DFT results

formula, space group, case, theory, remark, result
ordered Hf0.5Zr0.5O2, "Pc, monoclinic", "H interstitial defect adjacent to La incorporated on the Zr sublattice (H_i–La_Zr), polar orthorhombic phase, Hf and Zr in alternate (001) planes, charge -1, spin 1/2, about C1 symmetry, nucleus: O with 2 Zr at 2.02 to 2.24 Å, 1 Hf at 2.09 Å and 1 H at 2.12 Å, 2.24 Å from the atom with the most spin", DD-PBE0 on HSE06 geometries, this charge is never the stable one, isotropic ¹⁷O hyperfine coupling a -7.07 MHz; axial ¹⁷O hyperfine coupling b (A∥ = a + 2b) -2.65 MHz; quadrupole coupling eQVzz/h of ¹⁷O 1.89 MHz; net spin on the atom (in its Voronoi cell) 0.049 electrons
"indium gallium oxide (amorphous, 1 In per 5 Ga)", -, "O atom (bonded to 3 Ga at 1.90 to 1.93 Å), melt-quench model no. 5, without defects", r²SCAN, such values missed their lab check; a learned potential made the glass, quadrupole coupling C_Q of ¹⁷O 5.03 MHz; field-gradient asymmetry η 0.51